{"formula": "Ac2SiBr2", "case": "neutral vacancy on the Br sublattice (V_Br) in a sheet, 35-atom host supercell", "xc": "HISS", "largest local spin magnetic moment μ_spin [Bohr magnetons]": 0.042}
{"formula": "Rb2Mn3S4", "sg": "Ibam", "xc": "r²SCAN", "remark": "not the ground state", "largest local spin magnetic moment μ_spin [Bohr magnetons]": 4.408}
{"formula": "alpha-NdB3O6", "xc": "PBEsol", "largest local spin magnetic moment μ_spin [Bohr magnetons]": 2.894}
{"formula": "CoAg2Cu", "sg": "Pmm2", "case": "Mn dopant on a Cu site (Mn_Cu), 25% Mn doping", "xc": "HSE06", "largest local spin magnetic moment μ_spin [Bohr magnetons]": 4.499}
{"formula": "MoZnInF6", "sg": "P312", "xc": "N12", "largest local spin magnetic moment μ_spin [Bohr magnetons]": 2.515}
{"formula": "Sc6ReO12", "sg": "R-3", "case": "(10-11) surface, slab thickness = 11.7 Å", "xc": "HISS", "largest local spin magnetic moment μ_spin [Bohr magnetons]": 0.510}
{"formula": "Ag2Cu3F8", "sg": "C2/m", "case": "(110) surface, 15.3 Å film", "xc": "optPBE-vdW", "largest local spin magnetic moment μ_spin [Bohr magnetons]": 0.696}
{"formula": "RbTiSe2", "case": "thin (001)-oriented layer, ~8 Å thick, indexed on the ordered crystal's axes", "xc": "HISS", "largest local spin magnetic moment μ_spin [Bohr magnetons]": 0.860}
{"formula": "Hf2TiVO8", "sg": "Pmmm", "xc": "r2SCAN+D3(BJ)-ATM", "largest local spin magnetic moment μ_spin [Bohr magnetons]": 0.893}
{"formula": "Cs2SrMnBr6", "sg": "P-3m1", "case": "(10-10) surface, slab thickness = 13.3 Å", "xc": "WC", "largest local spin magnetic moment μ_spin [Bohr magnetons]": 4.513}
{"formula": "Ca2CrNbO6", "sg": "P21/c", "case": "(010) surface, slab thickness = 8.2 Å", "xc": "HSE12", "remark": "not the ground state", "largest local spin magnetic moment μ_spin [Bohr magnetons]": 2.594}
{"formula": "LiFeCl4", "sg": "I-4", "case": "(100) surface, slab thickness = 8.4 Å", "xc": "r²SCAN", "largest local spin magnetic moment μ_spin [Bohr magnetons]": 3.907}
{"formula": "Ag4BC23F20", "sg": "Imm2", "xc": "HLE16", "largest local spin magnetic moment μ_spin [Bohr magnetons]": 0.246}
{"formula": "InNiO3", "sg": "R3c", "case": "Sn substituting for Ni, 1 in 8", "xc": "PBEsol", "largest local spin magnetic moment μ_spin [Bohr magnetons]": 1.189}
{"formula": "CuMnBiSe3", "sg": "P21/m", "case": "(001) surface, slab thickness = 16.5 Å", "xc": "r²SCAN", "remark": "not the ground state", "largest local spin magnetic moment μ_spin [Bohr magnetons]": 4.466}
{"formula": "C-type Lu2Si2O7", "case": "Cr dopant on a Si site (Cr_Si), substitution level 1/6", "xc": "r²SCAN", "remark": "doubtful: two programs disagree under PBEsol", "largest local spin magnetic moment μ_spin [Bohr magnetons]": 1.609}